First-principles data

## GaSc3N4 in Imm2
HSE06 results
theoretical smallest direct gap: 2.403 eV

## ZrPd2O6 in No. 162
r2SCAN results
bulk modulus: 217 GPa

## C10H4F2O2S in No. 62
DSH results
theoretical smallest direct gap: 6.560 eV

## wolframite-type GaTaO4, +2% biaxial strain in the (010) plane
r2SCAN results
volume: 11 Å³ per atom